{"formula": "InCuCo", "sg": "P3m1", "case": "(0001) biaxial strain, ε = -0.5%", "xc": "DFT-PBE", "calculated E_gap [eV]": 0.00}
{"formula": "magnesium metasilicate (MgSiO3)", "sg": "R3c", "case": "uniaxial [1-100] strain of -2.4%", "xc": "HSE06@PBE", "calculated E_gap [eV]": 7.58, "experiment": "unstrained MgSiO3 (enstatite, Pbca): band gap 8.8 eV (300 K, normal-incidence specular reflectance)"}
{"formula": "PbSn4Ge3", "sg": "Pm", "case": "+2.25% [010]/[001] shear strain", "xc": "PBE+D3(BJ)", "calculated E_gap [eV]": 0.00}
{"formula": "HgZnS2", "sg": "P3m1", "xc": "DFT (r2SCAN)", "calculated E_gap [eV]": 0.62}
{"formula": "Al2GaPAs2", "sg": "P3m1", "xc": "hybrid DFT (HSE06)", "calculated E_gap [eV]": 2.03}
{"formula": "FePSe3", "sg": "R-3", "case": "under biaxial strain of -1.5% in the (0001) plane, other dimensions fixed", "xc": "PBE+D3(BJ)", "remark": "doubtful", "calculated E_gap [eV]": 0.00, "experiment": "unstrained FePSe3 (rhombohedral, R-3): optical gap 1.3 eV"}
{"formula": "Fe2AsCl", "case": "2D sheet", "xc": "DFT-PBE", "calculated E_gap [eV]": 0.00}
{"formula": "Ti3PdLa2O10", "sg": "I-4m2", "xc": "DFT-PBE", "remark": "doubtful: the gap is so narrow that the bands may be crossed or inverted", "calculated E_gap [eV]": 0.13}